Nb2W2S4TeSe3, sheet
functional: MACE-MPA-0 (machine-learned potential)
mixing enthalpy ΔH_mix with respect to NbWS₂Se₂ and NbWS₂Te₂ in the same 2D structure: -2.309 meV atom⁻¹